Simulation summary

We ran r²SCAN+rVV10 on the band of the skeletal bend at C bonded to three C and Ru (the lower in wavenumber of 2 such; one mode per cell) at the reacting site after the step O-H* + Ru(EtCp)2 → O-Ru(EtCp)* + EtCpH on hydroxylated α-Al2O3(0001) with a bridging OH density of 15.3 nm⁻² (slab model with a cell area of 1.4 nm²) (remark: not checked against measurements; the product may have lower forms) and found that its infrared intensity (per cell, field normal to the surface) is 7.9 km/mol.